{"compound": "dried non-crystalline SiO2 featuring exposed, strained Si sites and free OH groups at an areal density of 1.4 nm⁻²", "system": "SnCl4 adsorbed, 1.45 nm² surface unit cell", "method": "r2SCAN+rVV10", "remark": "not checked against measurements; one patch of a glass that a learned potential made; the slab has a lower form", "molecular adsorption energy (negative if bound) [eV]": -0.89}
{"compound": "hydroxylated monoclinic ZrO2 (-111) surface with a bridging OH density of 4.5 nm⁻²", "system": "tricarbonyl(trimethylenemethane)ruthenium adsorbed on a full inhibitor layer of acetic acid (bound by AcOH + OH* → C2H3O2* + H2O; 4.5 per nm²), 1.33 nm² surface unit cell", "method": "HSE06-D3(BJ)//r2SCAN+rVV10", "remark": "not checked against measurements", "molecular adsorption energy (negative if bound) [eV]": -0.77}
{"compound": "amorphous TiO2 with 4.1 OH per nm²", "system": "bis(ethylcyclopentadienyl)ruthenium adsorbed on a full inhibitor layer of acetic acid (bound by AcOH + OH* → C2H3O2* + H2O; 4.1 per nm²), less one molecule per cell,, 1.46 nm² cell", "method": "optB88-vdW//r2SCAN+rVV10", "remark": "not checked against measurements; one patch of a glass that a learned potential made", "molecular adsorption energy (negative if bound) [eV]": -1.39}
{"compound": "amorphous Si3N4 film surface with NH2 and NH site densities of 4.3 and 4.3 nm⁻², respectively", "system": "(cyclopentadienyl)tris(dimethylamido)hafnium adsorbed on a full inhibitor layer of methanesulfonic acid (bound by MeSO3H + NH2* → CH3SO3* + NH3; 3.4 per nm²), less one molecule per cell,, 1.16 nm² surface unit cell", "method": "HSE06-D3(BJ)//r2SCAN+rVV10", "remark": "not checked against measurements; one patch of a glass that a learned potential made; the slab has a lower form", "molecular adsorption energy (negative if bound) [eV]": -1.09}
{"compound": "W (110), bare", "system": "(tert-butylimido)tris(dimethylamido)tantalum adsorbed on a full inhibitor layer of butanethiol (bound by BuSH → C4H9* + S* + ½ H2; 2.7 per nm²), 1.48 nm² surface unit cell", "method": "rev-vdW-DF2//r2SCAN+rVV10", "remark": "not checked against measurements", "molecular adsorption energy (negative if bound) [eV]": -0.82}
{"compound": "Ru (0001), bare", "system": "tricarbonyl(trimethylenemethane)ruthenium adsorbed on a full inhibitor layer of isopropanol (bound by iPrOH → C3H7O* + ½ H2; 3.8 per nm²), less one molecule per cell,, 1.57 nm² surface unit cell", "method": "optB88-vdW//r2SCAN+rVV10", "remark": "not checked against measurements; the inhibitors move aside, over an unknown barrier", "molecular adsorption energy (negative if bound) [eV]": -2.49}
{"compound": "amorphous HfO2 with 6.7 OH per nm²", "system": "CF3C2H4SH adsorbed, 1.19 nm² cell", "method": "HSE06-D3(BJ)//r2SCAN+rVV10", "remark": "not checked against measurements; one patch of a glass that a learned potential made", "molecular adsorption energy (negative if bound) [eV]": -1.14}
{"compound": "OH-terminated amorphous Al2O3 (7.2 OH nm⁻²)", "system": "dicarbonyl(methylcyclopentadienyl)(nitrosyl)molybdenum adsorbed on a full inhibitor layer of (dimethylamino)trimethylsilane (bound by SiMe3(NMe2) + H* → SiC3H9* + C2H7N; 2.7 per nm²), 1.11 nm² surface unit cell", "method": "ωB97M-V//r2SCAN+rVV10", "remark": "not checked against measurements; one patch of a glass that a learned potential made; the slab has a lower form", "molecular adsorption energy (negative if bound) [eV]": -0.86}
{"compound": "Ta (110), bare", "system": "HfCl4 adsorbed, 1.23 nm² surface unit cell", "method": "optB88-vdW//r2SCAN+rVV10", "remark": "not checked against measurements", "molecular adsorption energy (negative if bound) [eV]": -2.74}
{"compound": "Mo (110), bare", "system": "H2 adsorbed on a full inhibitor layer of aniline (bound by aniline → C6H6N* + ½ H2; 2.6 per nm²), 1.54 nm² surface unit cell", "method": "optB88-vdW//r2SCAN+rVV10", "remark": "r2SCAN+rVV10 missed its lab check on layers' densities and losses", "molecular adsorption energy (negative if bound) [eV]": -0.08}
{"compound": "OH-terminated amorphous Ta2O5 (4.7 OH nm⁻²)", "system": "tricarbonyl(trimethylenemethane)ruthenium adsorbed on a full inhibitor layer of aniline (bound by aniline + OH* → C6H6N* + H2O; 3.9 per nm²), 1.27 nm² surface unit cell", "method": "rev-vdW-DF2//r2SCAN+rVV10", "remark": "not checked against measurements; one patch of a glass that a learned potential made; the slab has a lower form", "molecular adsorption energy (negative if bound) [eV]": -0.46}
{"compound": "clean TiN(100)", "system": "1-hexene adsorbed, 1.16 nm² surface unit cell", "method": "RPBE//r2SCAN+rVV10", "remark": "not checked against measurements; crowded by its periodic images", "molecular adsorption energy (negative if bound) [eV]": 0.53}
{"compound": "dimerized Si(100)-(2×1) surface saturated with one H atom per dimer atom", "system": "MoO2Cl2 adsorbed on a full inhibitor layer of butylphosphonic acid (bound by BuPO3H2 + H* → PC4H10O3* + H2; 5.1 per nm²), less one molecule per cell,, 1.18 nm² surface unit cell", "method": "HSE06-D3(BJ)//r2SCAN+rVV10", "remark": "not checked against measurements; includes a rearrangement of the surface", "molecular adsorption energy (negative if bound) [eV]": -0.97}
{"compound": "bare TiSi2 (C54) (001)", "system": "HfCl4 adsorbed on a full inhibitor layer of butanethiol (bound by BuSH → C4H9S* + H*; 5.1 per nm²), 1.57 nm² surface unit cell", "method": "rev-vdW-DF2//r2SCAN+rVV10", "remark": "not checked against measurements; the slab has a lower form", "molecular adsorption energy (negative if bound) [eV]": -0.36}
{"compound": "OH-terminated amorphous InGaZnO4 (6.9 OH nm⁻²)", "system": "MoO2Cl2 adsorbed, 1.16 nm² surface unit cell", "method": "r2SCAN+rVV10", "remark": "not checked against measurements; one patch of a glass that a learned potential made; the adsorbed molecule has a nearly broken bond; the slab has a lower form", "molecular adsorption energy (negative if bound) [eV]": -2.09}
{"compound": "amorphous MoO3 with 4.1 × 10¹⁴ OH/cm² (model of Mo native oxide)", "system": "HfCl4 adsorbed on a full inhibitor layer of acetic acid (bound by AcOH + OH* → C2H3O2* + H2O; 4.1 per nm²), less one molecule per cell,, 1.46 nm² surface unit cell", "method": "HSE06-D3(BJ)//r2SCAN+rVV10", "remark": "not checked against measurements; a better pose may have been missed; a structure isn't fully relaxed; one patch of a glass that a learned potential made; the reference layer relaxed to a lower form", "molecular adsorption energy (negative if bound) [eV]": -1.19}